First-principles data

DFT-HSE06 gives a neutral palladium antisite on the yttrium site (Pd_Y) in Y2PdGa in Fm-3m (32-atom cell, from the pure elements) (remark: doubtful: it includes the strain energy of another functional's geometry) an E_form of 0.84 eV. mBJ gives strontium-site potassium (K_Sr) in strontium lutetium oxide in Fddd (1 in 4) a net magnetic moment of the simulation cell (spin only) of 1 Bohr magnetons and a maximum local spin moment of 0.184 Bohr magnetons. DFT-PBEsol predicts that palladium-site lithium (Li_Pd) in MgPd2Ag in P4/mmm (1 in 16) (remark: doubtful: the average over energy may be far from the value at the Fermi level itself, and can even change the other way) has a DOS within ~0.4 eV of EF of 0.332 states/eV per atom. DFT-r2SCAN gives the (001) surface of SrIr4In6 in I-42m (15.0 Å film) a mean distance to the closest neighbouring atom of 2.705 angstrom, a vertical distance between the film's topmost and bottommost nuclei of 14.01 angstrom and a shortest interatomic contact of 2.587 angstrom. DFT-HSE06 gives a neutral vacancy on the cobalt sublattice (V_Co) in CaCoC2O6 in R-3 (40-atom cell) a theoretical occupied-unoccupied gap of 0.455 eV, a net magnetic moment of the simulation cell (spin only) of 11 Bohr magnetons and a maximum local spin moment of 3.208 Bohr magnetons. DFT-PBEsol gives a neutral O interstitial in Y8CoIn3 in P63mc (24-atom cell, from the pure elements) an E_form of -4.14 eV. DFT-r2SCAN predicts that Mg4La5Al in P4/mmm has a unit-cell edge length a of 3.924 angstrom, a unit-cell edge length c of 19.97 angstrom, a crystallographic density Dx of 4.422 g cm⁻³, a mean distance to the closest neighbouring atom of 3.394 angstrom and a shortest interatomic contact of 3.306 angstrom. TM gives MoAl(001) in Fd-3m (4.6 Å film) (remark: doubtful: it includes the strain energy of another functional's geometry) a specific surface energy of 2.78 J/m^2. EAM (force field) predicts that FeCo5(10-10) in P-62m (14.8 Å film) has a specific surface energy of 2.21 J/m^2. DFT-PBEsol predicts that arsenic-site selenium (Se_As) (site 3 of 3) in Al5BN3As3 in P3m1 (1 in 12) has a substitution energy E_sub of -0.37 eV. DFT-r2SCAN gives boron-site selenium (Se_B) (site 1 of 4) in Fe5NiB6 in Amm2 (1 in 18) (remark: doubtful: the cell isn't fully relaxed) a DOS within ~0.4 eV of EF of 0.464 states/eV per atom, a spin polarization P close to the Fermi level of -37.89 %, a net magnetic moment of the simulation cell (spin only) of 26.56 Bohr magnetons and a maximum local spin moment of 2.158 Bohr magnetons. DFT-r2SCAN predicts that FeCoPt(100) in I4mm (5.3 Å film) has a DOS within ~0.2 eV of EF of 0.653 states/eV per atom, a spin polarization P close to the Fermi level of -56.04 % and a maximum local spin moment of 3.126 Bohr magnetons. PBEsol+DMFT gives MnFe3PtNi3 in P4mm a maximum long-time d-shell magnetic moment in the paramagnetic phase of 3.452 Bohr magnetons and an instantaneous d-shell moment (maximum over sites) of 3.621 Bohr magnetons. DFT (LDA) gives nickel monosilicide(100) in Pmmn (8.8 Å film) a DOS within ~0.2 eV of EF of 0.399 states/eV per atom. r2SCAN+D3(BJ) gives ordered In0.25Al0.75P0.5As0.5(010) in Cm (6.0 Å film) a theoretical VBM–CBM gap of 0.79 eV. DFT-PBEsol predicts that Rb2LiCrBr6 in P-3m1 (remark: doubtful) has a hole eff. mass (directional harmonic avg.) of 3.167 m0.